Simulation summary

At the DFT (PBE) level, the Cl–Si–O–Si–H dimer structure under −1% strain shows a steric and strain contribution to the energy of 0.18 eV per dimer and an E_ion of 5.33 eV.
According to DFT (PBE), HO–Si(O)(O)–Si–NH2 dimers at +1% strain has a steric and strain contribution to the energy of 0.48 eV per dimer.
According to DFT (PBE), F–Si(NH)–O–Si–CN dimers has a steric and strain contribution to the energy of 0.95 eV per dimer and an E_ion of 7.21 eV.
According to DFT (PBE), H2N–Si–O–Si–NH2 dimers has a steric and strain contribution to the energy of -0.08 eV per dimer and an E_ion of 3.73 eV.